With r2SCAN+rVV10, we obtain for HfO2:Y (6.25 cat%) in the monoclinic P21/c phase with compensating V_O on 1.56% of sites (clamped to the polar phase's (111) plane at +2% biaxial strain, in its own lowest orientation, one quasi-random Hf30Y2O63 cell) a mean BEC of Y of 3.96 e, a mean BEC of Hf of 5.12 e and a mean BEC of O of -2.56 e.
Calculations on tetragonal (P42/nmc) Hf0.5Zr0.5O2 with Y on 6.25% of the cation sites and compensating vacancies on 1.56% of the O sites (clamped to the polar phase's (111) plane at 0% biaxial strain, in its own lowest orientation, one quasi-random Hf15Zr15Y2O63 cell) with r2SCAN+rVV10 yield a mean BEC of Y of 3.97 e, a mean BEC of Hf of 5.27 e, a mean BEC of Zr of 5.38 e and a mean BEC of O of -2.66 e.
With r2SCAN+rVV10, we obtain for tetragonal (P42/nmc) HfO2 with Y on 12.5% of the cation sites, Ti on 6.25% of the cation sites and compensating vacancies on 3.12% of the O sites (stress-free, one quasi-random Hf26Y4Ti2O62 cell) (remark: the tetragonal cell is distorted, and is tetragonal only on average) a mean BEC of Y of 3.98 e, a mean BEC of Hf of 5.21 e, a mean BEC of Ti of 4.99 e and a mean BEC of O of -2.60 e.
With r2SCAN+rVV10, we obtain for polar orthorhombic (Pca21) ZrO2 with Y on 12.5% of the cation sites, Ce on 6.25% of the cation sites and compensating vacancies on 3.12% of the O sites (stress-free, one quasi-random Zr26Y4Ce2O62 cell) (remark: the polar phase is strongly distorted) a mean BEC of Y of 3.99 e, a mean BEC of Zr of 5.35 e, a mean BEC of Ce of 5.27 e and a mean BEC of O of -2.67 e.
With r2SCAN+rVV10, we obtain for polar orthorhombic (Pca21) ZrO2 with Y on 6.25% of the cation sites and compensating vacancies on 1.56% of the O sites ((001) film at -3% biaxial strain, one quasi-random Zr30Y2O63 cell) a mean BEC of Y of 4.03 e, a mean BEC of Zr of 5.35 e and a mean BEC of O of -2.68 e.
With r2SCAN+rVV10, we obtain for the P21/c monoclinic phase of Hf0.5Zr0.5O2 with Y dopants on 12.5% of cation sites and Ta co-dopants on 12.5% (stress-free, one quasi-random Hf12Zr12Y4Ta4O64 cell) a mean BEC of Y of 3.94 e, a mean BEC of Hf of 5.21 e, a mean BEC of Zr of 5.27 e, a mean BEC of Ta of 6.25 e and a mean BEC of O of -2.60 e.